crystal & system & theory & remark & minimum segregation energy over all sites, relative to the most stable bulk Rh site (negative if bound) [eV] \\
\hline
Mn at the Σ5 (310)[001] symmetric tilt grain boundary of Rh (fcc) & segregant areal density 1.09 nm^-2 & DFT (PBEsol) & the same calculation in r2SCAN missed its lab check; the functionals disagree on the sign & 0.07 \\